{"formula": "BaMg2GaAlN4", "sg": "P2/m", "xc": "DD-r2SCANH with spin-orbit coupling", "excess of the smallest direct bandgap over the fundamental bandgap at the DD-r2SCANH level [eV]": 0.00}
{"formula": "monoclinic ZrLu2CaSeS5", "sg": "Cm, #8", "xc": "DD-r2SCANH with spin-orbit coupling", "excess of the smallest direct bandgap over the fundamental bandgap at the DD-r2SCANH level [eV]": 0.44}
{"formula": "monoclinic InY2KSe4", "sg": "P2/m, #10", "xc": "DD-r2SCANH with spin-orbit coupling", "excess of the smallest direct bandgap over the fundamental bandgap at the DD-r2SCANH level [eV]": 0.32}
{"formula": "cubic potassium orthovanadate", "sg": "P213, #198", "xc": "DD-r2SCANH", "excess of the smallest direct bandgap over the fundamental bandgap at the DD-r2SCANH level [eV]": 0.00}
{"formula": "chalcopyrite copper indium telluride", "xc": "DD-r2SCANH with spin-orbit coupling", "excess of the smallest direct bandgap over the fundamental bandgap at the DD-r2SCANH level [eV]": 0.00}
{"formula": "monoclinic Ca2C3", "sg": "C2/m, #12", "xc": "DD-r2SCANH", "excess of the smallest direct bandgap over the fundamental bandgap at the DD-r2SCANH level [eV]": 0.21}
{"formula": "CsSmS2", "sg": "P63/mmc", "xc": "DD-r2SCANH", "remark": "4f levels left out", "excess of the smallest direct bandgap over the fundamental bandgap at the DD-r2SCANH level [eV]": 0.52}
{"formula": "orthorhombic Be3LaH9", "sg": "C2221, #20", "xc": "DD-r2SCANH with spin-orbit coupling", "excess of the smallest direct bandgap over the fundamental bandgap at the DD-r2SCANH level [eV]": 0.16}
{"formula": "triclinic SF8", "sg": "P-1, #2", "xc": "DD-r2SCANH", "excess of the smallest direct bandgap over the fundamental bandgap at the DD-r2SCANH level [eV]": 0.00}
{"formula": "monoclinic Al2MgCaLi2N4", "sg": "P21, #4", "xc": "DD-r2SCANH", "excess of the smallest direct bandgap over the fundamental bandgap at the DD-r2SCANH level [eV]": 0.00}
{"formula": "tetragonal ordered Cs0.25K0.25Na0.5Li3SiO4", "sg": "I4/m, #87", "xc": "DD-r2SCANH with spin-orbit coupling", "excess of the smallest direct bandgap over the fundamental bandgap at the DD-r2SCANH level [eV]": 0.07}
{"formula": "tetragonal AlLa2BaO4N", "sg": "I4/mcm, #140", "xc": "DD-r2SCANH with spin-orbit coupling", "excess of the smallest direct bandgap over the fundamental bandgap at the DD-r2SCANH level [eV]": 0.06}